Calculated properties

* Ti2Mo2Ru in I4/mmm, (110) surface, 8.7 Å film: DFT (PBEsol) surface energy 2.78 J/m²
* (100)-oriented C2Mn2Sr surface in I4/mmm, 5.3 Å thick film: optB88-vdW (remark: doubtful: it includes the strain energy of another functional's geometry) surface energy 2.00 J/m²
* (110)-oriented GeO4Zr surface in I4_1/amd, 4.7 Å thick film: r2SCAN meta-GGA surface energy 1.28 J/m²
* (11-20)-oriented Cd3HgS5Zn surface in R3m, 4.1 Å thick film: PBEsol+D3 (remark: doubtful: it includes the strain energy of another functional's geometry) surface energy 0.55 J/m²
* (001)-oriented Fe5Mn2 surface in P-1, 12.3 Å thick film: DFT (PBEsol) surface energy 3.13 J/m²
* (001)-oriented NiPtZn3 surface in C2/c, 8.6 Å thick film: HSE06 hybrid DFT (remark: doubtful: it includes the strain energy of another functional's geometry) surface energy 1.27 J/m²
* NiTeO4 in Imma, (110) surface, 8.5 Å film: PET-OMat-S+D3(BJ) (machine-learned potential) (remark: not the ground state) surface energy 0.88 J/m²
* (100)-oriented As2CsNaPt surface in Cmcm, 13.6 Å thick film: AM05 (remark: doubtful: it includes the strain energy of another functional's geometry) surface energy 0.32 J/m²